compound  space group  case  functional  result
Rh6BaGe4  No. 187  Ge(i)^{0} defect, 33-site supercell  DFT (PBEsol)  density of states within about 0.4 eV of the Fermi level 0.403 states/eV per atom
Al8Ga2V  No. 2  Tl(Ga) defect, 1-in-6 replacement  rev-vdW-DF2  density of states within about 0.4 eV of the Fermi level 0.433 states/eV per atom
PdPt2Ge  No. 69  Sn(Ge) defect, 1-in-8 replacement  r2SCAN+D3(BJ)+SOC  density of states within about 0.4 eV of the Fermi level 0.329 states/eV per atom
WOBr2I2  No. 12  -  DFT (r2SCAN)  density of states within about 0.4 eV of the Fermi level 0.215 states/eV per atom
TiPd2  I4/mmm  Au substituting for Ti, 11.1% Au  TASK  density of states within about 0.4 eV of the Fermi level 0.515 states/eV per atom
SrNbO3  R-3m  -  optPBE-vdW  density of states within about 0.4 eV of the Fermi level 0.256 states/eV per atom
Sn2Si6C7Ge  Cm  N substituting for C (site 2 of 7), 1 in 14  rev-vdW-DF2  density of states within about 0.4 eV of the Fermi level 0.117 states/eV per atom
IrLaSiN  No. 129  -  DFT-LDA  density of states within about 0.4 eV of the Fermi level 0.334 states/eV per atom
ScYMg14  No. 123  H(i)^{0} defect, 64-site supercell  hybrid DFT (HSE06)  density of states within about 0.4 eV of the Fermi level 0.419 states/eV per atom
Mo2Si3C5  Cm  neutral Si-on-Mo antisite, 30-atom cell  HISS  density of states within about 0.4 eV of the Fermi level 0.078 states/eV per atom
Ca2Ir4ZnGa3  P-4m2  neutral Ir-on-Zn antisite, 40-atom cell  DFT (PBEsol)  density of states within about 0.4 eV of the Fermi level 0.491 states/eV per atom
SnCu2Te3  No. 8  Li(Sn) defect, 1-in-5 replacement  DFT (r2SCAN)  density of states within about 0.4 eV of the Fermi level 0.342 states/eV per atom
Pt4S4Se3Te  P3m1  Ga substituting for Pt (next to 6 Se), 1 in 12  DFT-LDA  density of states within about 0.4 eV of the Fermi level 0.229 states/eV per atom
PbHfMg2  No. 123  -  hybrid DFT (HSE06)  density of states within about 0.4 eV of the Fermi level 0.395 states/eV per atom
ZnAgMg  No. 187  Cd(Zn) defect, 1-in-12 replacement  r2SCAN+D4  density of states within about 0.4 eV of the Fermi level 0.254 states/eV per atom
Cu2Si  No. 189  V(Cu)^{0} defect (12-fold site), 27-site supercell  r2SCAN+D4  density of states within about 0.4 eV of the Fermi level 0.245 states/eV per atom
WTiMo2S8  P3m1  neutral S vacancy (site 2 of 8), 36-atom cell  MGGAC  density of states within about 0.4 eV of the Fermi level 0.175 states/eV per atom
W2BaO6  No. 12  K(Ba) defect, 1-in-4 replacement  DFT (PBEsol)  density of states within about 0.4 eV of the Fermi level 0.162 states/eV per atom
WMnN2  No. 194  Sn(W) defect, 1-in-8 replacement  DFT (PBEsol)  density of states within about 0.4 eV of the Fermi level 0.451 states/eV per atom; spin polarisation near the Fermi level -14.25 %; largest spin moment on one atom 2.079 μB
L21 AlRu2Nb  -  Ge(Al) defect, 1-in-8 replacement  hybrid DFT (HSE06)  density of states within about 0.4 eV of the Fermi level 0.193 states/eV per atom
NiCu2AsS4  No. 121  Ag(Cu) defect, 1-in-8 replacement  DFT (PBEsol)  density of states within about 0.4 eV of the Fermi level 0.549 states/eV per atom
Bi3Sb3Te8  No. 12  -  DFT (PBEsol)  density of states within about 0.4 eV of the Fermi level 0.373 states/eV per atom; energy of mixing from Bi3Te4 and Sb3Te4 in the Cmmm structure -5.784 meV/atom
TiWHf2Te8  No. 12  -  r2SCAN+rVV10  density of states within about 0.4 eV of the Fermi level 0.507 states/eV per atom
ZnPt8Sr3  No. 8  V(Sr)^{0} defect (next to 12 Pt and 4 Sr), 36-site supercell  HSE12s  density of states within about 0.4 eV of the Fermi level 0.393 states/eV per atom